[DFT-HSE06] CaInZnSi2 (space group I-4m2): density of states within about 0.2 eV of the Fermi level = 0.284 states/eV per atom
[AM05] palladium metaarsenate (space group P-31m), -0.5% isotropic strain within the (10-10) plane: density of states within about 0.2 eV of the Fermi level = 0.442 states/eV per atom
[DFT-PBEsol] Ta2RhPt (space group Cmmm): density of states within about 0.2 eV of the Fermi level = 0.676 states/eV per atom, mean Fermi velocity = 5.726 10⁵ m/s, shear modulus (Hill average) = 113.4 GPa, Young's modulus (Hill average) = 297.8 GPa, Poisson's ratio (Hill average) = 0.313, longitudinal speed of sound in a polycrystal = 4.881 km/s
[DFT (LDA)] B2 CoAl (space group Pm-3m): density of states within about 0.2 eV of the Fermi level = 0.464 states/eV per atom, mean Fermi velocity = 3.228 10⁵ m/s, energy relative to the P213 structure = -178.3 meV/atom